With r²SCAN with HSE06 band edges, we obtain for the Sc_i defect in O6Sc3Y [#206] (remark: further charges may be stable) a unpaired electrons (charge +3) of 0.00, a unpaired electrons (charge +2) of 1, a unpaired electrons (charge +1) of 2, a unpaired electrons (charge 0) of 1 and a unpaired electrons (charge -1) of 0.00.